Simulation summary

formula	system	functional	remark	result
(Nd, Al) co-substituted perovskite BaTiO3 (6 Nd on Ba sites and 6 Al on Ti sites per 8 formula units)	one quasi-random cell, stress-free, space group Ama2	r2SCAN+rVV10	not checked against measurements; 4f levels left out	fractional contribution of oxygen to the valence band edge 0.96; titanium character of the conduction-band-edge states 0.84; oxygen character of the conduction-band-edge states 0.14
(111)-oriented rock-salt SrO/BaO superlattice	2 + 2 cation planes per period, cell relaxed to zero stress, R-3m	r2SCAN+rVV10	not checked against measurements	fractional contribution of oxygen to the valence band edge 0.85; fractional contribution of barium to the valence band edge 0.12; barium character of the conduction-band-edge states 0.61; strontium character of the conduction-band-edge states 0.33; oxygen character of the conduction-band-edge states 0.06
perovskite CaTiO3 with 6 Sr for Ca and 6 Hf for Ti in 8 formula units	one quasi-random cell, stress-free, space group P1	r2SCAN+rVV10	not checked against measurements	fractional contribution of oxygen to the valence band edge 0.94; titanium character of the conduction-band-edge states 0.76; hafnium character of the conduction-band-edge states 0.11; oxygen character of the conduction-band-edge states 0.10
SrHfO3 (perovskite, 8 f.u.) with 1 Mg-for-Hf and 1 W-for-Hf substitutions	lowest-energy config. found, stress = 0, SG P-1	r2SCAN+rVV10	not checked against measurements	fractional contribution of oxygen to the valence band edge 0.93; fractional contribution of strontium to the valence band edge 0.05; tungsten character of the conduction-band-edge states 0.63; oxygen character of the conduction-band-edge states 0.21; hafnium character of the conduction-band-edge states 0.15
CaTiO3 perovskite (2 Gd_Ca + 1 Ca vacancy per 8 f.u.)	most stable configuration found, stress-free, Pm symmetry	r2SCAN+rVV10	not checked against measurements; 4f levels left out	fractional contribution of oxygen to the valence band edge 0.95; titanium character of the conduction-band-edge states 0.93; oxygen character of the conduction-band-edge states 0.05
perovskite BaTiO3 with 1 K for Ba and 1 Nb for Ti in 8 formula units	one quasi-random cell, stress-free, space group Cm	r2SCAN+rVV10	not checked against measurements	fractional contribution of oxygen to the valence band edge 0.99; titanium character of the conduction-band-edge states 0.68; niobium character of the conduction-band-edge states 0.21; oxygen character of the conduction-band-edge states 0.09